SrY4Se5 in No. 166 by PET-OMAD-S (machine-learned potential) -> enthalpy of formation -1.90 eV atom⁻¹
Mg3SnSe4 in I-42m by HSE06 hybrid DFT -> enthalpy of formation -1.06 eV atom⁻¹
Bi4TeSeS in No. 11 by DFT-LDA (remark: doubtful: it includes the strain energy of another functional's geometry) -> enthalpy of formation -0.23 eV atom⁻¹
W2GeSi3 in No. 71 by r2SCAN meta-GGA -> enthalpy of formation -0.18 eV atom⁻¹
TaMn4Al3 in P4/mmm by SOGGA (remark: doubtful: it includes the strain energy of another functional's geometry) -> enthalpy of formation -0.13 eV atom⁻¹
MnFe4 in No. 69 by DFT-LDA (remark: doubtful: it includes the strain energy of another functional's geometry) -> enthalpy of formation 0.04 eV atom⁻¹
Ti2Cr2CN3 in No. 166 by r2SCAN meta-GGA (remark: doubtful: it includes the strain energy of another functional's geometry) -> enthalpy of formation -1.10 eV atom⁻¹
Mg2Al2S2Se3 in No. 164 by DFT-LDA -> enthalpy of formation -1.16 eV atom⁻¹
Al5N3As2 in C2 by HSE06 hybrid DFT -> enthalpy of formation -0.91 eV atom⁻¹
Ba3CaTe4 in No. 13 by r2SCAN meta-GGA -> enthalpy of formation -2.04 eV atom⁻¹
Zn3Ta2O8 in No. 15 by HSE06 hybrid DFT -> enthalpy of formation -2.32 eV atom⁻¹
Mg2Pd2Ga3 in No. 12 by r2SCAN meta-GGA -> enthalpy of formation -0.54 eV atom⁻¹
La4RuAu in No. 15 by DFT (PBEsol) -> enthalpy of formation -0.38 eV atom⁻¹
Sc2Au6In in No. 12 by r2SCAN meta-GGA -> enthalpy of formation -0.62 eV atom⁻¹
SrGaSi in No. 187 by PET-OMAD-S (machine-learned potential) -> enthalpy of formation -0.50 eV atom⁻¹
BaAu4As2 in C2/m by r2SCAN+D3(BJ)-ATM+SOC (remark: doubtful: it includes the strain energy of another functional's geometry) -> enthalpy of formation -0.37 eV atom⁻¹
MnFe5Co2Ni2 in No. 99 by DFT (PBEsol) (remark: doubtful) -> enthalpy of formation 0.01 eV atom⁻¹
Lu3TeSe2H3 in No. 155 by HSE06 hybrid DFT -> enthalpy of formation -1.40 eV atom⁻¹
Mg2VI6 in No. 12 by MACE-MPA-0+D3(BJ) (machine-learned potential) -> enthalpy of formation -1.17 eV atom⁻¹
WReSe4, sheet by r2SCAN meta-GGA -> enthalpy of formation -0.36 eV atom⁻¹
Ti5O2 in No. 15 by MACE-MPA-0 (machine-learned potential) -> enthalpy of formation -1.62 eV atom⁻¹
Sr2InGa3S8 in No. 16 by r2SCAN meta-GGA -> enthalpy of formation -1.31 eV atom⁻¹
Ca3Cu2O4Br2 in No. 139 by MACE-MPA-0 (machine-learned potential) (remark: doubtful: it includes the strain energy of another functional's geometry) -> enthalpy of formation -1.99 eV atom⁻¹
Ca2Ir2Ni in Immm by DFT (PBEsol) -> enthalpy of formation -0.31 eV atom⁻¹